According to GGA-PBEsol, Ga2Al2BP5 (Cm) has an atomic volume of 18 Å^3/atom.
At the GGA-PBEsol level, Hf5Te6Se2 (C2/m) shows a density of electronic states g(E) within roughly 0.4 eV on either side of the Fermi level of 0.466 states/eV per atom and a ΔE_mix vs. C2/m Hf5Te8 and C2/m Hf5Se8 of 13.61 meV atom⁻¹.
According to PET-OMat-S (machine-learned potential), a neutral Hg vacancy (site 2 of 2) in Cd3Hg2ZnS6 (P3m1) (48-atom cell, from the pure elements) has a formation energy of 1.9 eV.
At the HSE06+D3(BJ) level, YHI2 (R3m) (remark: doubtful) shows an electron effective mass m* of 0.72 mₑ.
At the HSE level, Ge substituting for Fe in fcc Fe (Fm-3m) (1 in 27) shows a density of electronic states g(E) within roughly 0.4 eV on either side of the Fermi level of 0.521 states/eV per atom, a spin polarisation near the Fermi level of -59.71 % and a maximum local spin moment of 3.177 Bohr magnetons.
According to HSE, Nb2Rh (I4/mcm) has a density of electronic states g(E) within roughly 0.2 eV on either side of the Fermi level of 0.644 states/eV per atom.
At the OFR2 level, Ge substituting for C in Si5C (Cmc21) (1 in 6) (remark: doubtful: it includes the strain energy of another functional's geometry) shows a substitution energy E_sub of -1.1 eV.
At the GGA-PBEsol level, V4WSn (Cmmm) shows a calculated band gap E_g of 0.0 eV.
According to SG4, a neutral C interstitial in Sc2ZrGa9 (P4/mmm) (48-atom cell) has a density of electronic states g(E) within roughly 0.4 eV on either side of the Fermi level of 0.358 states/eV per atom.
At the GGA-PBEsol level, a neutral U vacancy in alpha-UO3 (P-3m1) (36-atom cell, O-rich) shows a formation energy of 8.5 eV.
According to r²SCAN, TiNi2Cu(1 0 0) surface (Pmmn) (film 4.2 angstroms in thickness) has a calculated band gap E_g of 0.0 eV.
According to GGA-PBEsol, MgIr4(1 1 0) surface (I4/m) (film 8.6 angstroms in thickness) has a WF of 5.3 eV.
At the BLYP level, Pt4NiGa (Cmmm) shows a density of electronic states g(E) within roughly 0.2 eV on either side of the Fermi level of 0.856 states/eV per atom, a spin polarisation near the Fermi level of -23.09 % and a maximum local spin moment of 0.512 Bohr magnetons.
According to PET-OMat-S+D3(BJ) (machine-learned potential), tellurium replacing iodine in ZrVI6 (P-31m) (1/18 substitution) (remark: not the ground state) has a substitution energy E_sub of 1.3 eV.
According to PET-OMat-S+D3(BJ) (machine-learned potential), a sheet of Hf2ZrS4Se2 (Cm) (2 layers) has an energy of cleavage of 0.4 J/m2.
According to HSEsol, Cs2ZrCl4Br2(1 1 0) surface (C2/m) (film 12.7 angstroms in thickness) has a calculated band gap E_g of 4.5 eV.
According to r²SCAN, lead replacing gallium in Mn2Fe4Ga2C (P4/mmm) (dopant: Pb, 12.5%) has a density of electronic states g(E) within roughly 0.4 eV on either side of the Fermi level of 0.551 states/eV per atom, a spin polarisation near the Fermi level of -33.23 %, a net spin magnetization integrated over the cell of 67.03 Bohr magnetons and a maximum local spin moment of 3.151 Bohr magnetons.
At the MS-B86bl level, RbTlZn2Sb2(11-20) surface (P-3m1) (film 9.0 angstroms in thickness) (remark: doubtful: it includes the strain energy of another functional's geometry) shows an E_surf of 0.3 J/m2.
At the HSE level, Si2CGe(1 0 0) surface (Fmm2) (film 12.2 angstroms in thickness) shows an ionisation energy of 5.2 eV.
At the PET-OMat-S (machine-learned potential) level, TaSiP (P4/nmm) shows a ΔH_f of -0.6 eV/atom.
At the HSE level, MgZrNb2O8 (P2) shows a calculated largest energy gap near the Fermi level of 4.972 eV and a calculated HOMO-LUMO energy gap ΔE_HL of 4.972 eV.
At the r²SCAN level, molybdenum replacing lead in B1 PbTe (1/16 substitution) shows a lattice parameter a of 6.495 Å, an average of the 6 shortest interatomic distances from the doping site of 2.995 Å and a per-atom volume change ΔV/V_0 of -1.870 %.
According to HSE12, a neutral platinum-site vacancy in Pt2Pd3Cu (P4/mmm) (simulation box of 54 atoms) has a density of electronic states g(E) within roughly 0.4 eV on either side of the Fermi level of 0.681 states/eV per atom.
At the mBEEF level, Hf2Nb2Ti3C7 (R-3m) (remark: doubtful: it includes the strain energy of another functional's geometry) shows a ΔH_f of -0.9 eV/atom.
According to PET-OMat-S (machine-learned potential), In4Al3GaN2As6 (Cm) has a B_0 of 66 GPa.
At the GGA-PBEsol level, Pd8TaIn7 (Cmmm) (dopant pair: middle) (remark: doubtful) shows an E_int of the pair (< 0 for attraction) of -0.148 eV.
According to r2SCAN+D3(BJ)+SOC, AgAl(1 0 0) surface (C2/m) (film 8.2 angstroms in thickness) has a WF of 4.4 eV.
According to GGA-PBEsol, aluminum replacing gallium in Ti3Zn2Ga (C2/m) (1/6 substitution) has a density of electronic states g(E) within roughly 0.4 eV on either side of the Fermi level of 0.895 states/eV per atom.
According to r²SCAN, the (110) surface of NiBi2 (Pa-3) (9.2 Å film) has an average distance from each atom to its closest neighbor of 2.649 Å, a geometric slab thickness excluding atomic radii of 8.075 Å and a closest atom–atom distance of 2.561 Å.
At the r²SCAN level, sulfur replacing oxygen (site 3 of 3) in Ca6O5F (C2/m) (1/15 substitution) shows a lattice parameter a of 5.955 Å, a b lattice parameter of 10.30 Å, a lattice parameter c of 5.970 Å, an average of the 6 shortest interatomic distances from the doping site of 2.579 Å and a per-atom volume change ΔV/V_0 of 3.899 %.
At the EAM (force field) level, Pt2NiAg(1 1 0) surface (P4/mmm) (film 3.9 angstroms in thickness) shows an E_surf of 2.1 J/m2.
According to r2SCAN+D3(BJ), a neutral tellurium-site vacancy in Na2SiTeO6 (R3) (40-atom supercell, elemental reference states) (remark: doubtful: it includes the strain energy of another functional's geometry) has a formation energy of 12.5 eV.